Calculated properties

metal–insulator–metal stack of o-Hf0.5Zr0.5O2 and two W(001) contacts, enriched in oxygen by 6.0 atoms per nm², Zr atom (bonded to 7 O at 2.08 to 2.60 Å; 3.4 Å from the defect's centre; 2.9 Å into the orthorhombic Hf0.5Zr0.5O2 from the electrode's outer plane that the polarization points towards) at H on O's site (1.1 Å outside the electrode's outer plane that the polarization points towards) in a stack; PBEsol ΔSCF on r2SCAN geometries (remark: atoms' shifts narrowly missed their lab check; one small model of the interface; the stack has a lower, rebuilt form; includes a wider rearrangement of the stack; a final state screened by an electron from the metal, up to 1 eV under the poorly screened one; the oxide's binding energies are probably too high); Zr 3d binding energy relative to gas-phase ZrF4 (solid referenced to the Fermi level, gas to the vacuum level) -9.55 eV
TiN(001)/monoclinic ZrO2(010)/TiN(001) capacitor with excess oxygen (5.5 atoms/nm²), Zr atom (bonded to 8 O at 2.10 to 2.53 Å; 3.2 Å from the defect's centre; 3.0 Å into the monoclinic ZrO2(010) from the electrode's outer plane) at H on O's site (2.0 Å into the monoclinic ZrO2(010) from the electrode's outer plane) in a stack; PBEsol ΔSCF on r2SCAN geometries (remark: atoms' shifts narrowly missed their lab check; one small model of the interface; includes a wider rearrangement of the stack; atoms move off their sites; a final state screened by an electron from the metal, up to 1 eV under the poorly screened one; the oxide's binding energies are probably too high); Zr 3d binding energy relative to gas-phase ZrF4 (solid referenced to the Fermi level, gas to the vacuum level) -8.79 eV